{"compound": "decomposition of CH₃OH* to CH₃O* + H* on the (0001) surface of ruthenium precovered with ethylbenzene at 1.3 molecules per square nanometer", "system": "1.59 nm² cell, PhEt: ethylbenzene", "method": "rev-vdW-DF2", "remark": "this method missed its lab check on clean surfaces' barriers; the clean surface's cell may differ in width", "ΔΔE_TS (covered − clean, each vs. gas phase) [eV]": -0.06}
{"compound": "the reaction Ta(CH3)3Cl2* + SiH3* → Ta(CH3)3Cl* + SiH3Cl* on Si-terminated TaSi2(10-12)", "method": "r2SCAN+rVV10//rev-vdW-DF2", "remark": "this method puts whole depositions too far uphill", "reaction energy for separately adsorbed reactants and products [eV]": 0.38}
{"compound": "bond scission in a free Ir(CO)(PH₃) molecule to form Ir(CO) and PH₃", "method": "ωB97M-V//ωB97X-D3(BJ)", "remark": "not checked against measurements", "bond strength (BDE, 0 K) [eV]": 1.77}
{"compound": "gas-phase reaction SiMeCl3 + H2O → SiMeCl2(OH) + HCl", "method": "PBE0-D3(BJ)", "reaction enthalpy at 298 K [kJ/mol]": -11.4, "entropy change of the reaction at 298 K and 1 bar [J/(mol K)]": 5}
{"compound": "half-Heusler ZnNiSb", "method": "r2SCAN + Boltzmann transport", "remark": "this method missed its lab check", "electron-phonon resistivity ρe-ph at T = 295 K [micro-ohm cm]": 7.69, "electron-phonon resistivity ρe-ph at T = 373 K [micro-ohm cm]": 9.88, "electron-phonon resistivity ρe-ph at T = 673 K [micro-ohm cm]": 18.2}
{"compound": "amorphous HfO₂ film with TiN(001) top and bottom electrodes and 5.2 × 10¹⁴ cm⁻² of extra oxygen", "system": "Hf atom (bonded to 5 O at 1.99 to 2.09 Å; 3.5 Å into the amorphous HfO2 from the electrode's outer plane) in a stack", "method": "r2SCAN ΔSCF", "remark": "atoms' shifts narrowly missed their lab check; one small model of the interface; the stack has a lower, rebuilt form; the shift's zero is unsure by a few tenths of an eV; the frozen core made Hf's shifts 21% too large in test molecules", "Hf 4f core-level shift with respect to the mean binding energy in a-HfO₂ 3–5.5 Å from the metal [eV]": 0.03}
{"compound": "the fcc Cu(111) / bcc W(110) junction", "system": "listed from the bottom up, matched at 9:7 surface cells, strained by up to 1.3%, each crystal's close-packed rows turned from the last one's by 7°", "method": "LAK + Landauer transport", "remark": "the same calculation in r2SCAN missed its lab check; an idealized interface", "specific resistance [fΩ m²]": 4.10, "1 − T̄ for electrons incident from the lower Cu (T̄ = mean transmission probability) [%]": 83.0, "average probability that an electron coming from the upper W is reflected [%]": 72.5, "conductance per area from the Landauer formula [×10¹⁵ S/m²]": 0.1898}
{"compound": "Al_Zn + H near the interface of amorphous HfO₂ on amorphous InGaZn₄O₇", "system": "0.1 Å into the a-InGaZn₄O₇ from interface 1", "method": "r2SCAN", "remark": "one site in one model; not checked against measurements", "passivation reaction energy referenced to H₂ molecules, with the Fermi level at mid-gap of amorphous InGaZn₄O₇ (negative = exothermic) [eV]": -1.44}
{"compound": "amorphous-phase ZrSiO₄", "system": "reaction Zr-O + H2O → Zr-OH + H-O of one molecule with one Zr-O bond, for the bond with the lowest-energy transition state found", "method": "PBE0-D3(BJ) on r2SCAN+rVV10 geometries", "remark": "barely checked against measurements; a learned potential made the glass; probably about 0.2 eV too low, to judge by coupled cluster on molecules; the search is unsure in glasses with a metal; the attacked bond doesn't fully break", "activation energy relative to the molecule's lowest-energy state next to the bond [eV]": 0.46}
{"compound": "β-Si₃N₄(0001) surface with 6.0 NH₂ groups and 6.0 NH groups per nm²", "system": "etch step (*N)2(*NH)SiCl + HF(g) + H2O(g) → (*N)2(*NH)SiF + HCl(g) + H2O(g) (HF replacing Cl, with H2O as the proton's relay), supercell cross-section 1.50 nm²", "method": "HSE06-D3(BJ)//r2SCAN+rVV10", "calculated band gap of the thin slab before the reaction step, including surface states [eV]": 4.36, "slab HOMO energy vs. vacuum before the reaction step [eV]": -5.13, "slab LUMO energy vs. vacuum before the reaction step [eV]": -0.77, "calculated electronic gap of the thin product slab (surface states included, no gas-phase products present) [eV]": 4.37, "vacuum-referenced energy of the slab's highest occupied state after reaction and desorption of any volatile product [eV]": -5.13, "lowest unoccupied energy level of the slab relative to vacuum after the reaction step and removal of any gaseous product [eV]": -0.77}
{"compound": "clean Co(0001)", "system": "C atom (in C4H4S; bonded to H and 2 C, and to Co of the surface; C-C 1.41 to 1.45 Å, C-surface Co 2.06 Å) of reacted thiophene (rearranged), at a coverage of 1.19/nm²", "method": "RPBE ΔSCF on r2SCAN+rVV10 geometries", "remark": "not checked against measurements; other products may be lower", "core-level C 1s binding-energy shift (relative to C bonded to H and 2 C in gaseous thiophene, after adding the adsorbate-free surface's work function) [eV]": -1.46}
{"compound": "amorphous SiC:H with a hydrogen content of 42 at.% (simulation cell Si₄₀C₄₄H₆₀)", "system": "one Xe atom", "method": "transition-state theory on PBE0-D3(BJ) on r2SCAN+rVV10 geometries", "remark": "not checked against measurements; the glass is a bond-switching model; uncertain by an order of magnitude or more; a real film may be far more permeable; in some cells the top is approximate, as no saddle converged", "common logarithm of the infinite-dilution permeability in mol m⁻¹ s⁻¹ Pa⁻¹ at T = 25 °C (median of 5 supercells)": -71.2, "common logarithm of the infinite-dilution permeability in mol m⁻¹ s⁻¹ Pa⁻¹ at T = 200 °C (median of 5 supercells)": -50.2, "common logarithm of the infinite-dilution permeability in mol m⁻¹ s⁻¹ Pa⁻¹ at T = 400 °C (median of 5 supercells)": -39.6}